Computed values

Crystal; Symmetry; Case; Theory; Remark; Result
Cd3Zn4S7; No. 8; neutral zinc monovacancy (V_{Zn}) (site 2 of 4), 28 atoms per supercell; DFT-PBEsol; doubtful: it relaxed to a cell whose proportions differ from the given one's by over 8%; "total spin moment m_s of the cell 0.109 μB; maximum atom-resolved spin moment 0.035 μB"
BaMnAl3; No. 221; calcium replacing barium (Ca_{Ba}), 1 in every 8 substituted; hybrid DFT (HSE06); -; D(E) averaged from about 0.4 eV below to about 0.4 eV above E_F 0.244 states/eV per atom
LaPd4Ga; No. 65; tin replacing gallium (Sn_{Ga}), Sn doping level: 25%; r2SCAN+D3(BJ)-ATM; -; D(E) averaged from about 0.4 eV below to about 0.4 eV above E_F 0.362 states/eV per atom
TaMnNi5Rh; Pmmm; -; PBEsol+DMFT; -; "max. long-lived d moment (PM state) 3.664 μB; largest instantaneous d-electron local moment 3.802 μB"
Mo2GaC MAX phase; No. 194; niobium replacing molybdenum (Nb_{Mo}), 1 in every 16 substituted; DFT-PBEsol; -; D(E) averaged from about 0.4 eV below to about 0.4 eV above E_F 0.578 states/eV per atom
Y3Au5 (10-10) surface; No. 189; 12.6 Å thick layer; r2SCAN+SOC; doubtful: it includes the strain energy of another functional's geometry; specific surface energy 1.34 J/m^2
Al3B3P4As2; Cm; -; HISS; -; "calculated largest energy gap near the Fermi level 1.541 eV; calculated occupied-unoccupied gap 1.541 eV"
Cu3AsS4; P-43m; Ir substituting for As, 1 in 4; HISS; -; D(E) averaged from about 0.4 eV below to about 0.4 eV above E_F 0.015 states/eV per atom
W3MoS5Te3; No. 156; neutral tellurium monovacancy (V_{Te}) (site 1 of 3), supercell size: 36 atoms, reference: pure elements; rVV10; -; defect formation energy 1.33 eV
A15 triniobium aluminide; No. 223; ruthenium replacing niobium (Ru_{Nb}), 1 in every 24 substituted; DFT-PBEsol; -; D(E) averaged from about 0.4 eV below to about 0.4 eV above E_F 1.159 states/eV per atom
HgZn4S2Te3; No. 160; neutral tellurium on the mercury site (Te_{Hg}), 40 atoms per supercell; r2SCAN+D4; -; "calculated largest energy gap near the Fermi level 0.254 eV; calculated occupied-unoccupied gap 0.254 eV"
Ti2V5W5; No. 156; tantalum replacing vanadium (Ta_{V}) (next to 2 Ti, 3 V and 9 W), 1 in every 15 substituted; WC; -; D(E) averaged from about 0.4 eV below to about 0.4 eV above E_F 1.191 states/eV per atom